Calculated properties

Q: What does HSE06 ΔSCF on r2SCAN+rVV10 geometries give for a surface Al atom (bonded to 5 O, and to Cl of the adsorbate; 1.6 Å below the adsorbate-free surface's top heavy atom) beside reacted HCl (split into Cl (on Al) and H (on O)) on hydroxylated α-Al2O3(1-102), with 4.1 terminal OH and 4.1 bridging OH per nm² (coverage 0.82 per nm²) (remark: its lab check passed, but had no case like this; its calibration, in a metal, may not carry over; other products may be lower)?
A: The Al 2p3/2 BE (vs. E_vac of the adsorbate-free surface, one-point calibration to experiment) is 79.35 eV.